Computed values

## GaB₂NAs₂ in P3m1
GGA-PBEsol results
arithmetic mean of the Voigt and Reuss shear moduli: 109.6 GPa
VRH-averaged elastic modulus E: 261.6 GPa
C11: 311.4 GPa
C12: 62.60 GPa
C13: 47.15 GPa
C33: 342.4 GPa

## Ba₄Bi₃SbO₁₀ in P1
HSE06 results
polycrystalline longitudinal elastic wave velocity vl: 3.188 km s⁻¹
polycrystalline transverse sound velocity: 1.798 km s⁻¹
Debye temperature from elastic constants: 223.4 K